Calculated properties

## tetragonal LiAlO$_{2}$ (P4$_{1}$2$_{1}$2), (001) surface plane, slab thickness = 6.3 Å
DFT-PBEsol results
ionization potential (IP): 6.39 eV

## AlAs, thin film exposing the (10$\bar{1}$0) face, ca. 14 Å thick, outermost arsenic exchanged for nitrogen
PBE+D3(BJ) results
ionization potential (IP): 4.88 eV

## BN (Fmm2), sheet, 1 layer
DFT-r2SCAN results
ionization potential (IP): 6.05 eV

## orthorhombic ordered Sn$_{0.5}$Ge$_{0.5}$S (Pmc2$_{1}$), 2D sheet, 3-layer slab
DFT (LDA) results
remark: doubtful
ionization potential (IP): 4.18 eV

## rhombohedral ScTe$_{2}$Sb$_{3}$Se (R3m), (11$\bar{2}$0) surface plane, slab thickness = 8.3 Å
DFT-PBE results
ionization potential (IP): 4.23 eV

## alpha-HGaO$_{2}$, (010) surface plane, slab thickness = 4.5 Å
HSE06@PBE results
ionization potential (IP): 9.88 eV

## monoclinic Pb$_{2}$Be$_{2}$MgS$_{5}$ (C2/m), (100) surface plane, slab thickness = 19.3 Å
DFT-r2SCAN results
ionization potential (IP): 5.56 eV

## InGaN2 (P3m1), (11-20) surface, 5.0 Å film
HSE06@PBE results
ionization potential (IP): 6.12 eV